Computed values

Sc4PtCo2Ga in R-3m by HSE → near-Fermi-level density of states (DOS, window half-width ≈ 0.2 eV) 0.390 states/eV per atom, DOS spin polarization near E_F 14.48 %, max. atomic spin moment m_s 1.843 μ_B
CrFe₂Ni₅ in I4/mmm, no. 139 by GGA-PBEsol (remark: doubtful) → a 4.925 Å, cell parameter along the c axis 7.087 Å, D_calc 8.832 g/cc, mean nearest-neighbour distance 2.462 Å
MoBiF₆ in R3̄, no. 148 by MACE-MPA-0 (machine-learned potential) (remark: without LO-TO splitting) → highest Γ-point phonon frequency 540 cm⁻¹
HgMg₅Se₄Te₂ in P3m1, no. 156 by GGA-PBEsol → bulk modulus B 44 GPa
LaY₂ScP₄ in Imma, no. 74 by SOGGA11 → calculated bandgap energy 0.00 eV
Mg₄RhPd₂Ag in R3̄m, no. 166 by r²SCAN → volume per atom 15.9 Å3/atom
InAl₅As₅Sb in Cm, no. 8, fixed InAl₅P₅Sb cell by r²SCAN → mean nearest-neighbour distance 2.412 Å, ⟨d_NN⟩ (As site, 4-fold coordination) 2.432 Å
Hf₂Ti₂BiSb in I4mm, no. 107 by DFT-LDA (remark: doubtful: it includes the strain energy of another functional's geometry) → ΔH_f -0.34 eV/atom
Pb4ZnSeTe4 in I4/mmm by HSE → onset energy of strong light absorption (abs. coeff. 10/μm) 1.577 eV, reflectance R at λ = 589 nm 55.89 %, real part of the complex refractive index at 589 nm 5.750, optical extinction coefficient at a wavelength of 589 nm 2.564, real part of the complex refractive index at 193 nm 1.151, optical extinction coefficient at a wavelength of 193 nm 1.366
CsAgBr₂Cl in I4/mmm, no. 139 by MACE-MPA-0 (machine-learned potential) → C11 29.96 GPa, C12 18.45 GPa, C13 4.12 GPa, C33 25.87 GPa, C44 5.47 GPa
CaB₄O₇ in Cmcm, no. 63, +2.4% (001) biaxial strain by r²SCAN → distance from boron to the furthest atom in its first coordination sphere 1.724 Å, relative change in the (001) interplanar spacing -1.366 %
HfMn2Cu3 in P4/mmm by PBEsol+DMFT → maximum long-time d-shell magnetic moment in the paramagnetic phase 3.443 μ_B, maximum short-time (τ = 0) d-shell moment 3.599 μ_B
ordered Mg₀.₁₂₅Cd₀.₇₅Zn₀.₁₂₅S in P4̄2m, no. 111 by GLLB-SC → orientationally averaged effective hole mass (harmonic average) 0.467 mₑ
NbTi₂Si₂C₅ in P3m1, no. 156 by MACE-MPA-0 (machine-learned potential) (remark: without LO-TO splitting) → highest Γ-point phonon frequency 634 cm⁻¹
ordered PbS₀.₆₂₅Se₀.₁₂₅Te₀.₂₅ in P2/m, no. 10 by PET-MAD-S 1.6 (machine-learned potential) → Voigt–Reuss–Hill shear modulus 24.03 GPa, E_VRH 62.06 GPa, Poisson's ratio ν_H in the Hill approximation 0.291, isotropic aggregate V_P 3.264 km/s, polycrystalline transverse sound velocity 1.771 km/s, Θ_D (elastic) 191.1 K
Pt2Sn3 in P21/m by r²SCAN+rVV10 → near-Fermi-level density of states (DOS, window half-width ≈ 0.2 eV) 0.330 states/eV per atom
Ni2GeO4 in Fd-3m, at 5 GPa by DD-r²SCANH → net magnetization 0.57 μ_B/atom
Nb4HgC2As in P-6m2 by MS2 → calculated bandgap energy 0.00 eV
Ag6AsPS6 in R3 by rSCAN → calculated bandgap energy 1.39 eV
V3ReS6Se2 in Imm2, on the lattice of Ta3ReS6Se2 by HSE06+D3(BJ) → net magnetization 0.19 μ_B/atom
MgAl2P2 in P63/mmc by GGA-PBEsol → volume per atom 19.3 Å3/atom
K₂AgCuTe₂ in P6̄m2, no. 187 by AM05 → wavenumber of the lowest-lying optical phonon at the Brillouin zone centre (negative if imaginary) 38.15 cm⁻¹
ordered Mg₀.₅Cd₀.₅SnSb₂ in I4̄, no. 82, fixed MgZnSn₂Sb₄ cell by HISS → calculated smallest valence-to-conduction band gap at the same k-point 1.233 eV
ZrNbInC in P-3m1 by OFR2 → volume per atom 16.8 Å3/atom